Computed values

Q: What does r2SCAN give for rhombohedral SrPdAgIn [R3m, no. 160]?
A: The strontium 4d density of states at the Fermi energy per eV per strontium atom is 0.34, the palladium 4d density of states at the Fermi energy per eV per palladium atom is 0.21, the silver 4d density of states at the Fermi energy per eV per silver atom is 0.049, the indium 5s density of states at the Fermi energy per eV per indium atom is 0.048 and the indium 5p density of states at the Fermi energy per eV per indium atom is 0.88.

Q: What does r2SCAN give for monoclinic Ca2NiZn [P21/m, no. 11]?
A: The rigidity modulus is 18.6 GPa, the modulus of elasticity is 48.1 GPa, the Poisson's ratio is 0.29, the ρ_calc is 3.56 g cm⁻³, the modulus of hydrostatic compression is 38.6 GPa and the elastic anisotropy index Aᵁ is 0.36.

Q: What does r2SCAN+rVV10 give for monoclinic C6H18I4N2Pb [P21/c, no. 14]?
A: The ratio of bulk to shear moduli (K/G) is 2.09, the v_l is 2.71 km/s, the transverse acoustic velocity is 1.47 km/s, the Debye sound velocity v_D is 1.64 km/s, the Debye characteristic temperature is 204 K and the minimum lattice contribution to the thermal conductivity is 0.55 W/mK.

Q: What does r2SCAN give for rhombohedral Li4Pu3ZrS8 [R-3m, no. 166]?
A: The N(E_F) is 0.48 per eV per atom.

Q: What does r2SCAN give for monoclinic Ra2SrNpO6 [P21/c, no. 14]?
A: The nearest-neighbour bond length d(Np–O) is 2.07 Å, the nearest-neighbour bond length d(Sr–O) is 2.46 Å and the nearest-neighbour bond length d(Ra–O) is 2.79 Å.

Q: What does r2SCAN give for trigonal Ti4Al2CO [P-3m1, no. 164] (remark: metallic, and in good metals electrons carry most of the heat)?
A: The ratio of bulk to shear moduli (K/G) is 1.40, the v_l is 8.44 km/s, the transverse acoustic velocity is 5.11 km/s, the Debye sound velocity v_D is 5.65 km/s, the Debye characteristic temperature is 709 K and the minimum lattice contribution to the thermal conductivity is 1.8 W/mK.

Q: What does r2SCAN give for Ba4SrPa3O12 [Im-3m]?
A: The calculated band gap E_g is 0.0 eV.

Task: estimate the r2SCAN result for tetragonal ZrZn2Sn [P4/mmm, no. 123].
Answer: zirconium 4d density of states at the Fermi energy per eV per zirconium atom 0.61, zinc 3d density of states at the Fermi energy per eV per zinc atom 0.008, tin 5s density of states at the Fermi energy per eV per tin atom 0.020 and tin 5p density of states at the Fermi energy per eV per tin atom 0.17